Compound & Symmetry & System & Functional & Mean nearest-neighbor separation [Å] & Shortest Si nearest-neighbour distance [Å] & Longest Si bond length in the first coordination shell [Å] \\
\hline
GeSi$_3$ & P3m1 & +1.6% uniaxial strain along [0001], other dimensions held & PBE & 2.402 & 2.392 & 2.470 \\